Relaxed structures from a DFT study of N on O's site near the interface of amorphous SiO2 on amorphous InGaZnO4

They can include metastable forms and reference structures, such as a clean host or a free molecule. Learned potentials proposed many of the starting structures, and made any amorphous part.

A periodic cell (Ga40In40NO299Si70Zn40, charge +1), relaxed in HSE06:
490
Lattice="11 11 0 -11 11 0 0 0 26.3236" pbc="T T T"
O -4.144 4.56 0
O -6.256 10.326 0.029
O 4.755 10.323 0.006
O -4.136 15.562 -0.002
Si -1.7 10.074 0.089
Si 9.305 10.094 0.095
O -3.392 9.972 0.173
O 7.613 9.972 0.166
O -1.25 11.546 0.389
O 9.735 11.566 0.422
O -4.289 12.904 0.42
O 6.695 12.906 0.399
O 1.544 7.499 0.529
O 1.549 18.499 0.52
Zn 0.421 5.812 0.596
Zn -2.153 13.151 0.565
Zn 8.826 13.169 0.597
O -6.359 14.767 0.57
O 4.626 14.772 0.558
Zn 0.429 16.812 0.584
O 2.161 2.504 0.729
Ga -4.734 11.164 0.719
Ga 6.268 11.164 0.708
O 2.151 13.497 0.712
O 2.139 10.45 0.813
O -8.882 10.451 0.816
In -5.619 5.813 0.912
In 5.387 5.808 0.923
O -1.485 6.058 1.002
O -1.477 17.058 0.987
O -4.373 7.475 1.127
O 6.636 7.469 1.117
O -1.021 9.048 1.173
O -1.01 20.06 1.166
In -2.403 7.608 1.881
Ga 0.926 8.72 1.922
In -2.388 18.614 1.859
Ga 0.935 19.734 1.908
Zn 2.998 3.876 1.979
Zn 3.002 14.872 1.959
O -1.94 3.232 2.189
O 1.052 4.738 2.194
In -9.093 12.01 2.203
In 1.914 12.005 2.19
O -1.934 14.216 2.16
O 1.058 15.734 2.175
O -4.951 10.784 2.481
O 6.052 10.782 2.471
O 4.318 5.41 2.684
Zn -6.383 9.389 2.724
Zn 4.62 9.382 2.729
O 4.333 16.413 2.679
O -8.272 8.471 2.838
O 2.726 8.463 2.849
Ga -0.297 14.602 2.846
Ga -0.303 3.61 2.872
O -0.016 7.487 3.103
O -10.248 10.258 3.13
O 0.751 10.252 3.12
O -0.013 18.492 3.079
O -5.001 13.833 3.196
O 6.01 13.842 3.194
O 0.454 2.012 3.327
O -7.49 10.944 3.349
O 0.454 13.003 3.307
O 3.518 10.933 3.351
O -7.866 13.54 3.449
Zn -3.138 13.476 3.429
O 3.137 13.527 3.418
Zn 7.872 13.505 3.484
O 8.169 8.555 3.644
O -2.831 8.545 3.672
Zn 3.674 17.998 3.75
Zn 3.667 6.993 3.762
Zn 7.428 10.311 3.837
Ga -5.451 15.503 3.799
Ga 5.568 15.515 3.794
O -3.969 5.617 3.941
Zn 0.818 5.905 3.899
Zn -3.592 10.294 3.853
O -3.986 16.603 3.911
Zn 0.817 16.908 3.881
In -5.963 12.2 4.019
In 5.047 12.2 3.999
Ga -8.753 9.847 4.159
Ga 2.243 9.85 4.16
O -2.445 11.836 4.224
O 8.568 11.845 4.242
O -5.854 8.222 4.268
O 5.15 8.213 4.273
O -0.628 4.528 4.51
O -0.629 15.522 4.476
In -0.361 11.612 4.635
In -0.352 0.619 4.657
Zn 6.856 7.393 4.835
In -1.036 8.163 4.786
In -1.038 19.167 4.761
Zn -4.157 7.398 4.87
O 2.428 17.135 4.931
O 2.423 6.141 4.96
Ga 2.562 13.196 5.146
Ga -8.439 13.203 5.176
O -4.833 10.893 5.271
O 6.189 10.897 5.263
In -2.575 15.934 5.339
In -2.57 4.953 5.389
O -9.255 11.559 5.41
O 1.74 11.557 5.385
O -6.235 15.577 5.465
O 4.78 15.574 5.458
O -3.702 14.168 5.602
O 7.324 14.174 5.6
O -8.358 9.014 5.712
O 2.619 9.014 5.718
O -0.449 9.844 5.723
O -0.464 20.841 5.719
O -2.398 17.946 5.804
O -2.39 6.96 5.854
O -6.74 12.883 5.914
O 4.256 12.865 5.882
Zn -5.949 9.315 5.976
Zn 5.096 9.319 5.964
O 0.2 7.029 6.136
O 0.2 18.019 6.088
O 1.884 14.553 6.234
O -0.884 1.861 6.315
O 1.877 3.556 6.272
Zn -0.119 3.654 6.332
Ga 3.157 4.972 6.299
In -3.072 12.248 6.338
O -0.889 12.864 6.279
Zn -0.111 14.652 6.299
Ga 3.163 15.972 6.274
In 7.938 12.246 6.353
Ga 1.91 7.52 6.529
Ga 1.903 18.522 6.511
Ga -5.346 14.512 6.737
Ga 5.675 14.537 6.743
O -4.765 7.944 6.946
O 6.249 7.955 6.97
In 2.003 10.488 7.238
O -1.546 15.776 7.25
O -1.53 4.789 7.307
In -8.986 10.484 7.26
O -2.825 10.513 7.44
O 3.012 17.374 7.438
O 3.011 6.372 7.468
Ga -0.98 6.635 7.527
O 4.272 10.152 7.542
O 8.179 10.525 7.485
Ga -0.975 17.615 7.484
Zn -0.962 9.839 7.6
O -6.744 10.154 7.574
Ga 4.52 11.978 7.605
O -4.862 12.829 7.613
O 6.144 12.845 7.596
Zn -0.95 20.823 7.597
O -4.392 4.912 7.697
Ga -6.487 11.973 7.65
O -4.41 15.9 7.686
Ga -3.469 8.849 7.867
Ga 7.548 8.848 7.899
O -6.996 14.886 7.917
O 4.01 14.877 7.886
O 1.635 8.624 8.215
O 2.767 12.244 8.175
O -8.241 12.256 8.206
O -1.768 19.112 8.245
O 1.601 19.617 8.177
Zn -0.625 1.65 8.339
O -1.78 8.135 8.282
Zn -0.617 12.658 8.295
Zn -5.284 6.636 8.398
Zn 5.721 6.614 8.367
O 0.33 10.983 8.439
O -2.498 13.204 8.429
Ga 2.413 14.008 8.439
Ga 2.406 3.016 8.473
O -10.674 10.974 8.454
O 8.498 13.218 8.463
Ga -3.004 15.008 8.548
Ga -3.013 4.024 8.612
O 0.583 14.243 8.697
O 0.576 3.25 8.758
O 0.376 6.178 8.821
O 0.381 17.151 8.754
In 2.321 6.954 9.418
Ga -4.165 12.457 9.4
Ga 6.834 12.475 9.396
In 2.309 17.954 9.386
O -6.639 7.647 9.5
O 4.385 7.635 9.509
O -4.163 9.113 9.569
O 6.859 9.104 9.608
In 4.767 9.625 9.648
Ga -0.172 15.66 9.634
Ga -0.197 4.676 9.666
In -6.25 9.624 9.725
O -5.948 11.71 9.701
O 5.052 11.707 9.657
Zn -6.139 15.068 9.816
Zn 4.849 15.077 9.801
O -2.028 4.875 9.947
O -4.336 14.29 9.912
O 6.642 14.295 9.931
O -2.01 15.851 9.878
Zn 0.959 9.608 9.955
Zn 0.916 20.626 9.976
O 3.131 13.999 10.235
O -7.866 14.031 10.275
O -4.672 6.16 10.43
O -4.659 17.14 10.426
O 3.547 16.547 10.533
O 3.543 5.569 10.617
O 2.897 10.087 10.744
O -8.138 10.139 10.775
O -0.692 10.237 10.806
O -3.262 11.691 10.826
In -2.645 9.588 10.863
In 8.338 9.674 10.924
O 10.297 10.327 10.85
O 7.648 11.697 10.864
In -7.821 12.131 11.018
In 3.204 12.099 10.953
O 1.424 7.977 11.136
Ga -2.991 16.833 11.131
O 1.41 18.99 11.068
Ga -3.054 5.82 11.224
O 0.56 4.947 11.341
Ga -6.199 6.745 11.307
Ga 4.832 6.776 11.284
O 0.612 15.944 11.275
O -1.118 13.484 11.389
O -1.228 2.472 11.451
Zn 2.478 15.271 11.54
Zn 2.405 4.297 11.558
O -1.924 18.236 11.613
O -2.006 7.26 11.681
Ga -0.427 11.812 11.733
In -3.141 13.661 11.729
In 7.738 13.637 11.825
Ga -0.405 0.864 11.855
O 1.3 12.406 11.936
O 1.297 1.55 12.015
O -6.243 8.502 12.058
O 4.762 8.463 12.128
In 0.145 6.873 12.345
O -5.185 13.498 12.309
O 5.702 13.518 12.327
In 0.212 17.852 12.331
O -3.299 15.629 12.496
Zn -0.445 3.815 12.612
O -3.39 4.617 12.58
Zn -0.138 14.71 12.607
In -8.299 8.935 12.724
In 2.696 8.912 12.73
O 7.552 9.314 12.845
O -3.442 9.449 12.776
O 3.658 12.059 13.034
O 4.666 5.745 13.143
O -7.333 12.243 13.091
O 4.587 16.749 13.058
O 2.255 6.865 13.438
O -1.068 11.001 13.354
O 9.914 10.966 13.401
O 2.454 15.226 13.433
O 2.215 17.911 13.376
O 2.539 4.192 13.493
Zn -2.487 7.887 13.543
Ga -5.25 9.202 13.531
Si -5.802 12.592 13.536
Si 5.137 12.553 13.524
Zn -2.426 18.782 13.455
Ga 5.701 9.29 13.553
Zn -3.085 11.201 13.589
O 5.995 11.158 13.621
O -0.597 16.382 13.63
O -0.749 5.479 13.652
O -0.555 8.362 13.683
Zn 7.948 11.133 13.75
O -5.051 11.156 13.671
In -4.947 15.244 13.699
O -0.561 19.307 13.728
O -9.644 10.111 13.792
O 1.355 10.198 13.835
Si 3.193 5.637 13.938
O -2.716 13.071 13.915
In 5.939 15.243 13.874
Si 3.122 16.644 13.867
In 1.916 2.067 13.999
In 1.812 12.475 13.999
O 8.25 13.052 13.99
Si -0.202 9.857 14.15
O -0.059 13.538 14.136
O -0.13 2.671 14.151
Si -0.173 20.817 14.165
O -4.34 7.802 14.438
O -6.915 9.272 14.513
O 3.985 9.339 14.511
O -5.706 13.656 14.743
O 5.167 13.535 14.77
Si -1.48 13.448 14.91
Si -1.531 2.526 14.964
O 6.44 8.32 14.964
N -2.628 17.449 15.029
Si -1.217 16.35 15.103
O -3.96 16.646 15.056
Si -1.259 5.435 15.185
O -2.357 6.634 15.389
O -1.918 4.003 15.52
O -4.651 5.312 15.508
O 3.552 5.663 15.528
O -1.835 14.927 15.488
O 3.43 16.69 15.456
Si -4.007 6.737 15.63
O -0.713 9.97 15.691
O -0.719 20.973 15.707
Si 6.97 7.123 15.788
O 2.158 12.823 15.918
O -8.802 13.055 15.956
O -0.001 5.686 16.147
Si -6.943 9.73 16.082
Si 4.06 9.691 16.105
O -1.273 1.521 16.198
O -1.297 12.476 16.176
O -0.169 16.849 16.192
O -5.643 10.662 16.296
O 5.319 10.683 16.291
O -8.252 10.549 16.532
O 7.861 10.788 16.529
O -3.133 10.735 16.555
O 2.738 10.395 16.693
Si -1.533 10.961 16.67
Si 9.476 10.998 16.665
O 4.365 8.405 17.027
Si 3.535 16.152 16.979
Si 3.557 5.096 17.056
O -4.358 7.371 17.069
O -6.763 8.486 17.079
Si -8.511 12.043 17.143
O -6.494 14.808 17.09
O 4.3 14.752 17.062
Si 2.476 11.934 17.194
O 6.615 7.039 17.317
Si -4.512 11.199 17.289
Si 6.463 11.236 17.266
O -4.673 12.804 17.443
O 6.282 12.831 17.423
O 2.004 16.02 17.529
O 2.043 4.841 17.558
Si 0.559 5.49 17.631
Si 0.493 16.573 17.637
Si -5.762 7.501 17.872
Si 4.915 13.565 17.941
O 4.392 17.134 17.95
Si 5.173 7.444 18.017
O 3.775 12.425 18.04
O -7.216 12.487 18.029
Si -6.011 13.558 17.982
O 4.265 6.127 18.099
O -1.051 10.739 18.181
O 9.943 10.765 18.181
O -9.743 11.993 18.183
O 0.647 6.978 18.263
O 1.259 11.962 18.251
O 0.493 18.035 18.326
O -0.439 4.569 18.511
O -0.446 15.555 18.478
O 6.399 10.544 18.731
O -4.602 10.554 18.765
Si -0.068 0.731 19.034
Si -0.094 11.713 19.057
O -0.925 2.079 19.285
O -5.304 8.083 19.322
O -0.948 13.07 19.27
O 5.666 8.112 19.399
O 5.313 14.143 19.404
O -5.638 14.121 19.456
O 2.62 8.141 19.622
O 2.545 19.12 19.634
Si 1.186 7.388 19.715
Si -0.686 14.58 19.746
Si -0.684 3.587 19.773
Si 1.1 18.401 19.762
Si -5.183 9.599 19.919
Si 5.821 9.656 19.938
O -6.704 9.959 20.354
O 4.308 10.012 20.393
O -10.682 11.049 20.434
O 3.098 3.973 20.451
O 0.172 8.396 20.467
O 0.243 11.035 20.472
O 3.088 15.033 20.452
O 0.12 19.419 20.542
O 1.384 6.041 20.567
O 1.289 17.036 20.587
O 0.625 3.548 20.704
O -1.922 4.101 20.698
O 0.627 14.523 20.672
Si -6.32 14.859 20.701
Si 4.67 14.872 20.671
O -1.916 15.11 20.677
O 5.2 5.385 20.887
Si -7.714 8.829 20.894
Si 3.311 8.855 20.91
O 5.232 16.38 20.871
Si 1.768 4.58 21.107
Si 1.735 15.585 21.105
Si 0.577 9.718 21.326
O -4.316 9.763 21.261
O 6.713 9.82 21.259
Si 0.586 20.755 21.343
O 2.14 9.591 21.734
O -6.991 7.662 21.764
O 4.029 7.691 21.79
O -8.855 9.584 21.75
O 4.949 14.015 22.01
Si -6.024 6.41 22.084
Si 4.988 6.428 22.102
O -6.051 14.026 22.053
Si -2.208 3.955 22.282
Si -2.194 14.982 22.264
O 6.463 6.964 22.425
O -4.567 6.964 22.451
O 7.521 14.007 22.535
O -3.476 14.054 22.538
O 1.919 4.734 22.698
O -0.211 9.785 22.708
O 1.877 15.723 22.699
O -0.224 20.894 22.708
O -2.137 8.021 22.836
Si -4.271 10.365 22.78
Si 6.72 10.382 22.798
O -2.126 19.073 22.839
O -4.929 11.841 22.863
O 6.023 11.836 22.898
O -0.869 3.431 23.014
O -2.508 5.398 23.008
Si -4.896 13.435 23.007
Si 6.08 13.435 22.997
O -0.861 14.441 22.993
O -2.463 16.437 22.978
O -2.69 10.589 23.091
O 8.291 10.632 23.131
Si -3.18 6.868 23.223
Si -3.153 17.896 23.21
O 4.332 16.558 23.328
O 4.357 5.586 23.361
Si -1.601 9.451 23.405
Si 9.403 9.506 23.413
O -4.936 9.381 23.848
O 6.064 9.357 23.832
Si 2.907 5.071 23.913
Si 2.885 16.063 23.898
O -5.223 13.88 24.532
O 5.756 13.91 24.514
Si -0.456 3.462 24.583
Si -0.454 14.461 24.564
O 2.343 6.35 24.745
O 2.342 17.353 24.73
O 0.714 2.383 24.839
O 2.952 3.704 24.796
O -3.438 6.915 24.832
O 0.707 13.37 24.819
O 2.938 14.7 24.784
O -3.423 17.922 24.818
O -1.337 9.393 24.988
O -1.312 20.432 24.991
O -8.182 9.096 25.076
O 2.819 9.089 25.075
O -8.043 11.93 25.111
O 2.956 11.925 25.097
O -0.134 4.954 25.175
O -0.129 15.947 25.167
O -1.887 3.197 25.335
O -1.888 14.195 25.31
Si 2.227 2.377 25.433
Si 2.218 13.368 25.419
In -4.828 8.458 25.629
In 6.172 8.455 25.626
In -2.313 16.279 25.641
In -2.318 5.28 25.653
Si 2.739 7.586 25.717
Si 2.74 18.587 25.704
Si -7.857 10.489 25.886
Si 3.151 10.487 25.875
Si -5.057 14.22 26.1
Si 5.928 14.225 26.087
O -6.706 7.287 26.174
O 4.292 7.288 26.192

A periodic cell (Ga40In40NO299Si70Zn40, net moment 1 μB), relaxed in HSE06:
490
Lattice="11 11 0 -11 11 0 0 0 26.3236" pbc="T T T"
O -6.24 10.326 0.01
Si -1.695 10.079 0.089
Si 9.306 10.086 0.088
O -3.385 9.97 0.174
O 7.616 9.97 0.17
O -1.252 11.554 0.388
O 9.743 11.559 0.402
O -4.287 12.903 0.407
O 6.708 12.902 0.403
O 1.552 7.501 0.527
O 1.554 18.498 0.52
Zn -2.164 2.162 0.593
Zn 0.429 5.813 0.598
Zn -2.155 13.159 0.58
O -6.354 14.768 0.556
O 4.64 14.766 0.559
Zn 0.431 16.811 0.593
O 2.174 2.509 0.726
Ga -4.728 11.164 0.719
Ga 6.272 11.162 0.717
O 2.165 13.504 0.722
O -8.86 10.461 0.814
O 2.152 10.46 0.817
In -5.612 5.806 0.914
In 5.391 5.805 0.918
O -1.478 6.06 0.996
O -1.476 17.059 0.986
O -4.36 7.464 1.115
O 6.643 7.464 1.112
O -1.012 9.054 1.171
O -1.008 20.055 1.162
In -2.392 7.611 1.876
Ga 0.933 8.72 1.927
In -2.386 18.611 1.867
Ga 0.934 19.725 1.918
Zn 2.998 3.88 1.985
Zn 2.997 14.877 1.978
O -1.947 3.229 2.183
O 1.049 4.736 2.193
In -9.088 12.012 2.202
In 1.916 12.009 2.201
O -1.943 14.222 2.174
O 1.05 15.734 2.187
O -4.951 10.782 2.48
O 6.048 10.778 2.477
O 4.323 5.409 2.679
Zn -6.381 9.389 2.739
O 4.326 16.409 2.676
O -8.275 8.47 2.842
Zn 4.62 9.384 2.751
Ga -0.309 3.608 2.869
O 2.728 8.466 2.852
Ga -0.306 14.605 2.862
O -0.02 7.486 3.095
O -10.248 10.255 3.124
O 0.754 10.254 3.12
O -0.021 18.488 3.085
O -5.006 13.834 3.194
O 5.998 13.834 3.193
O 0.441 2.003 3.307
O 0.441 12.999 3.304
O -7.488 10.943 3.354
O 3.516 10.938 3.362
O -7.876 13.538 3.448
O 3.127 13.532 3.438
Zn -3.141 13.49 3.458
Zn 7.862 13.5 3.477
O 8.166 8.555 3.647
O -2.836 8.552 3.659
Zn 3.668 6.992 3.765
Zn 7.421 10.307 3.849
Ga -5.445 15.506 3.801
Ga 5.558 15.508 3.797
Zn 3.667 17.995 3.754
O -3.979 5.609 3.932
Zn 0.806 5.904 3.907
Zn -3.589 10.302 3.859
O -3.982 16.607 3.921
Zn 0.805 16.906 3.902
In -5.962 12.201 4.026
In 5.044 12.199 4.021
Ga -8.758 9.853 4.163
Ga 2.239 9.854 4.168
O -2.448 11.843 4.239
O 8.56 11.845 4.241
O -5.857 8.214 4.272
O 5.147 8.21 4.288
O -0.636 4.522 4.504
O -0.635 15.521 4.495
In -0.358 0.623 4.655
In -0.364 11.62 4.65
In -1.046 8.165 4.778
In -1.044 19.169 4.769
O 2.421 6.133 4.947
Zn -4.159 7.395 4.864
Zn 6.851 7.395 4.855
O 2.424 17.131 4.935
Ga -8.437 13.202 5.181
Ga 2.564 13.198 5.171
O -4.836 10.887 5.273
O 6.18 10.889 5.271
In -2.582 4.944 5.386
O -9.261 11.56 5.404
O 1.736 11.559 5.398
In -2.58 15.941 5.369
O -6.234 15.577 5.463
O 4.769 15.57 5.459
O -3.702 14.172 5.597
O 7.307 14.167 5.596
O -8.362 9.015 5.712
O 2.621 9.013 5.72
O -0.455 9.843 5.715
O -0.467 20.846 5.717
O -2.403 6.955 5.831
O -2.403 17.954 5.814
O -6.744 12.875 5.913
O 4.257 12.867 5.905
Zn -5.946 9.313 5.984
Zn 5.086 9.315 5.994
O 0.19 7.019 6.113
O 0.195 18.019 6.094
O -0.89 1.866 6.308
O 1.876 3.558 6.269
Zn -0.122 3.659 6.34
Ga 3.158 4.979 6.296
O -0.895 12.871 6.295
O 1.877 14.557 6.252
Zn -0.118 14.661 6.333
Ga 3.158 15.976 6.285
In -3.07 12.263 6.36
In 7.934 12.252 6.361
Ga 1.891 7.527 6.528
Ga 1.896 18.53 6.522
Ga 5.657 14.526 6.75
Ga -5.344 14.533 6.753
O -4.761 7.952 6.958
O 6.252 7.961 6.987
O -1.542 4.79 7.293
In -8.983 10.489 7.262
In 2.015 10.488 7.255
O -1.547 15.79 7.277
O -2.817 10.523 7.447
O 3.003 17.378 7.443
O 2.99 6.378 7.458
Ga -0.985 6.631 7.516
O 8.176 10.529 7.482
Ga -0.975 17.627 7.503
Zn -0.953 9.835 7.597
O 4.258 10.15 7.568
O -6.748 10.159 7.573
Ga 4.519 11.97 7.649
O -4.862 12.849 7.619
O 6.141 12.841 7.609
Zn -0.953 20.834 7.599
O -4.402 4.908 7.693
Ga -6.482 11.978 7.659
O -4.401 15.917 7.689
Ga -3.468 8.862 7.879
Ga 7.544 8.86 7.923
O -6.996 14.899 7.903
O 4.001 14.886 7.893
O 1.595 8.626 8.197
O -8.242 12.266 8.199
O 2.759 12.258 8.19
O 1.595 19.62 8.176
Zn -0.628 1.657 8.337
O -1.781 8.135 8.259
Zn -0.63 12.663 8.318
O -1.766 19.127 8.252
Zn -5.28 6.635 8.405
Zn 5.724 6.633 8.408
O -10.672 10.986 8.444
O 0.327 10.993 8.435
Ga 2.4 14.021 8.45
Ga 2.402 3.03 8.454
O -2.505 13.231 8.453
O 8.495 13.222 8.458
Ga -3.03 4.022 8.617
Ga -3.019 15.036 8.6
O 0.567 3.261 8.738
O 0.566 14.258 8.713
O 0.366 6.176 8.799
O 0.377 17.158 8.769
In 2.303 6.971 9.411
Ga -4.176 12.492 9.427
Ga 6.837 12.466 9.41
In 2.309 17.959 9.396
O -6.637 7.647 9.495
O 4.362 7.64 9.505
O -4.158 9.134 9.581
O 6.866 9.109 9.633
Ga -0.211 4.682 9.659
In -6.251 9.624 9.728
In 4.77 9.614 9.724
O -5.95 11.715 9.687
O 5.048 11.703 9.672
Ga -0.199 15.676 9.655
Zn -6.159 15.095 9.829
Zn 4.843 15.08 9.814
O -2.042 4.893 9.93
O -4.359 14.317 9.934
O 6.634 14.292 9.933
O -2.035 15.901 9.923
Zn 0.932 9.633 9.967
Zn 0.914 20.63 9.978
O -7.871 14.035 10.249
O 3.123 14.016 10.241
O -4.675 6.162 10.434
O -4.689 17.15 10.441
O 3.543 16.552 10.545
O 3.503 5.568 10.579
O -8.147 10.133 10.743
O 2.863 10.112 10.744
O -0.716 10.302 10.798
O 10.297 10.34 10.835
In -2.667 9.662 10.886
O -3.291 11.737 10.862
O 7.665 11.691 10.865
In 8.354 9.642 10.969
In -7.855 12.13 10.973
In 3.174 12.116 10.959
O 1.398 8.004 11.116
O 1.413 18.995 11.071
Ga -3.055 5.821 11.232
Ga -3.039 16.86 11.212
O 0.547 4.963 11.323
Ga -6.2 6.744 11.317
Ga 4.791 6.744 11.325
O 0.605 15.961 11.284
O -1.24 2.506 11.432
O -1.176 13.532 11.419
Zn 2.387 4.285 11.538
Zn 2.46 15.282 11.553
O -2.003 7.251 11.694
O -1.981 18.285 11.671
Ga -0.422 0.893 11.82
Ga -0.458 11.868 11.751
In 7.733 13.632 11.835
In -3.199 13.711 11.807
O 1.271 12.469 11.935
O 1.277 1.59 11.963
O -6.245 8.507 12.049
O 4.744 8.493 12.072
In 0.142 6.885 12.344
O -5.226 13.51 12.345
O 5.698 13.494 12.328
In 0.192 17.877 12.33
Zn -0.415 3.819 12.612
O -3.408 4.614 12.58
Zn -0.18 14.748 12.626
O -3.388 15.67 12.574
In -8.302 8.948 12.73
In 2.686 8.933 12.729
O -3.431 9.461 12.797
O 7.596 9.383 12.9
O 3.63 12.074 13.034
O -7.369 12.167 13.031
O 4.567 5.715 13.077
O 4.589 16.746 13.069
O 2.197 6.876 13.406
O -1.092 11.026 13.351
O 9.935 11.035 13.39
O 2.455 15.229 13.449
O 2.223 17.919 13.385
O 2.458 4.179 13.468
Zn -2.476 7.894 13.541
Ga -5.247 9.194 13.526
Si 5.124 12.527 13.522
Si -5.86 12.554 13.521
Ga 5.715 9.212 13.556
O -5.071 11.133 13.646
O 5.955 11.123 13.625
Zn -3.106 11.221 13.648
O -0.612 16.416 13.621
Zn -2.401 18.852 13.576
O -0.484 19.401 13.649
O -0.741 5.481 13.651
O -0.553 8.392 13.682
O -9.597 10.219 13.772
O 1.348 10.24 13.812
Zn 7.925 11.156 13.776
Si 3.121 5.629 13.905
In -5.035 15.234 13.859
In 5.932 15.225 13.882
Si 3.124 16.65 13.882
In 1.908 2.013 13.978
In 1.801 12.543 14.001
O -2.746 13.096 13.976
O 8.237 13.065 14.002
O -0.132 2.669 14.145
Si -0.204 9.892 14.138
O -0.087 13.56 14.144
Si -0.13 20.895 14.13
O -4.335 7.789 14.426
O -6.914 9.236 14.514
O 3.987 9.313 14.5
O 6.382 7.873 14.614
O 5.159 13.514 14.767
O -5.862 13.553 14.761
Si -1.498 13.508 14.945
Si -1.528 2.53 14.964
Si -1.172 16.422 15.131
Si -1.241 5.436 15.184
N -2.39 17.665 15.178
O -2.341 6.636 15.385
O -1.908 4.008 15.521
O -4.637 5.307 15.506
O 3.432 5.651 15.494
O -1.824 14.998 15.496
O -4.572 16.305 15.482
O 3.439 16.682 15.474
Si -3.989 6.73 15.619
O -0.694 10.025 15.685
Si -4.073 17.79 15.655
O -0.666 21.009 15.679
O 2.142 12.872 15.928
O -8.872 12.985 15.947
O 0.017 5.681 16.147
Si -6.936 9.693 16.083
Si 4.051 9.677 16.09
O -1.277 1.532 16.205
O -1.299 12.531 16.212
O 0.007 16.765 16.156
O -5.631 10.619 16.288
O 5.352 10.622 16.269
O -8.253 10.496 16.533
O -3.125 10.762 16.525
O 7.88 10.773 16.472
O 2.741 10.431 16.64
Si 9.492 10.996 16.642
Si -1.526 11.003 16.666
Si 3.575 5.117 17.021
O 4.308 8.412 17.039
O 4.367 14.74 17.047
Si 3.589 16.134 16.99
O -4.325 7.373 17.059
O -6.747 8.452 17.082
Si -8.528 11.992 17.133
O -6.604 14.751 17.063
O 6.702 7.277 17.174
Si 6.488 11.195 17.239
Si 2.478 11.954 17.178
Si -4.511 11.199 17.268
O -4.698 12.798 17.415
O 6.3 12.791 17.405
O 2.074 4.936 17.619
Si 0.564 5.504 17.64
O 2.085 15.98 17.6
Si 0.57 16.533 17.639
Si -5.723 7.49 17.871
Si 5.272 7.464 17.914
Si -6.051 13.537 17.944
Si 4.948 13.541 17.93
O 4.413 6.107 17.998
O -7.225 12.43 18.009
O 3.785 12.423 18.024
O 4.457 17.11 17.959
O -1.055 10.752 18.178
O 9.926 10.75 18.166
O -9.74 11.933 18.199
O 1.271 11.955 18.249
O 0.559 6.991 18.287
O 0.542 18.006 18.311
O -0.419 4.542 18.498
O -0.399 15.54 18.479
O 6.437 10.524 18.712
O -4.573 10.553 18.748
Si -0.08 0.7 19.032
Si -0.084 11.71 19.056
O -0.919 2.059 19.282
O -5.267 8.081 19.318
O -0.933 13.067 19.284
O 5.7 8.084 19.354
O -5.669 14.102 19.42
O 5.339 14.118 19.399
O 2.586 8.117 19.602
O 2.577 19.111 19.622
Si 1.147 7.382 19.723
Si -0.662 14.577 19.75
Si 1.137 18.381 19.747
Si -0.668 3.567 19.761
Si -5.153 9.601 19.905
Si 5.841 9.617 19.899
O -6.676 9.955 20.343
O 4.319 9.978 20.333
O -10.72 11.019 20.441
O 3.103 3.992 20.466
O 0.156 8.395 20.499
O 0.253 11.029 20.471
O 3.11 14.997 20.456
O 0.15 19.388 20.532
O 1.347 6.031 20.571
O 1.338 17.023 20.581
O 0.637 3.525 20.699
O -1.904 4.088 20.689
O 0.644 14.515 20.686
Si -6.313 14.848 20.677
Si 4.694 14.852 20.664
O -1.891 15.115 20.679
O 5.234 5.364 20.867
Si -7.688 8.826 20.879
Si 3.315 8.834 20.864
O 5.242 16.366 20.865
Si 1.76 4.578 21.107
Si 1.764 15.569 21.104
O 6.707 9.798 21.241
Si 0.594 9.721 21.333
O -4.29 9.77 21.25
Si 0.598 20.728 21.337
O 4.035 7.671 21.746
O -8.835 9.584 21.726
O 2.164 9.586 21.709
O -6.967 7.66 21.756
O -6.03 14.008 22.025
O 4.976 14.005 22.009
Si -6.005 6.404 22.074
Si 4.995 6.413 22.07
Si -2.187 3.955 22.275
Si -2.181 14.973 22.263
O -4.542 6.954 22.431
O 6.462 6.957 22.419
O -3.457 14.034 22.526
O 7.543 14.01 22.542
O 1.899 4.735 22.701
O -0.18 9.799 22.725
O 1.903 15.716 22.699
O -0.193 20.841 22.717
O -2.115 8.028 22.833
Si -4.249 10.362 22.772
Si 6.739 10.367 22.773
O -2.118 19.048 22.831
O -4.917 11.832 22.871
O 6.055 11.827 22.886
O -0.851 3.432 23.012
O -2.481 5.403 22.991
Si -4.884 13.429 22.993
Si 6.105 13.425 22.996
O -0.849 14.439 23.001
O -2.468 16.42 22.986
O -2.668 10.595 23.081
O 8.317 10.611 23.087
Si -3.159 6.87 23.211
Si -3.156 17.884 23.205
O 4.351 5.577 23.328
O 4.353 16.561 23.327
Si -1.579 9.458 23.404
Si 9.415 9.481 23.401
O -4.906 9.366 23.835
O 6.091 9.353 23.824
Si 2.906 5.073 23.9
Si 2.905 16.067 23.898
O -5.213 13.887 24.515
O 5.77 13.893 24.513
Si -0.443 3.464 24.582
Si -0.442 14.465 24.572
O 2.355 6.356 24.737
O 2.356 17.358 24.724
O 0.725 2.382 24.84
O 2.959 3.709 24.787
O -3.424 6.911 24.819
O 0.723 13.38 24.829
O 2.955 14.708 24.793
O -3.424 17.918 24.813
O -1.33 9.399 24.989
O -1.325 20.418 24.984
O -8.174 9.098 25.076
O 2.825 9.095 25.077
O -8.03 11.935 25.105
O 2.968 11.933 25.102
O -0.123 4.955 25.176
O -0.12 15.954 25.169
O -1.874 3.197 25.334
O -1.874 14.197 25.322
Si 2.239 2.381 25.431
Si 2.234 13.377 25.428
In -2.309 5.279 25.649
In -4.817 8.455 25.624
In 6.181 8.456 25.622
In -2.307 16.282 25.637
Si 2.747 7.59 25.713
Si 2.748 18.589 25.706
Si -7.843 10.494 25.881
Si 3.16 10.493 25.878
Si -5.051 14.221 26.087
Si 5.94 14.22 26.086
O -6.699 7.288 26.179
O 4.3 7.29 26.187
O -4.135 4.558 26.314
O 4.766 10.326 26.32
O -4.129 15.561 26.313
